At the HSE03 level, rhombohedral barium titanium oxide (BaTiO3) in R-3 shows a calculated direct gap E_g,dir of 4.975 eV. Experiment gives BaTiO3 (tetragonal, P4mm) a smallest direct gap of 3.05 eV (single crystal, 298 K, from k^2 extrapolation, optical absorption edge).
According to PBEsol0, trigonal indium gallium nitride (In2GaN3) in P-3m1 has a calculated direct gap E_g,dir of 2.168 eV.
At the B3PW91 level, AlNbO4 in P2/c shows a calculated direct gap E_g,dir of 5.185 eV.
At the HSE06@PBE level, trigonal gallium aluminum phosphide (GaAl2P3) in P3m1 shows a calculated direct gap E_g,dir of 2.979 eV.